Compound & System & Functional & Remark & Result \\
\hline
scission of surface-bound MoO(CH$_{2}$CHCH$_{2}$) into surface-bound MoO and CH$_{2}$CHCH$_{2}$ on Mo(110) predosed with O to 10.7 atoms/nm² & cell cross-section 1.12 nm^2 & optB88-vdW//rev-vdW-DF2 & this method puts whole depositions too far uphill; the layer rearranges into a higher form than its reference, and a lower one may exist; an adsorbed state may be short-lived; the layer has a lower arrangement that the search missed & reaction energy relative to isolated adsorbed species, without coadsorbate interactions 0.52 eV \\
initially clean wurtzite ZnO(10-10) surface after adsorption of 3.0 HCl molecules per nm² & 1.34 nm^2 surface supercell & r²SCAN+rVV10 & - & mean Bader charge of added H bonded to 1 O 0.60 e; average H–O distance for added H with 1 bonded O neighbours 0.972 angstrom \\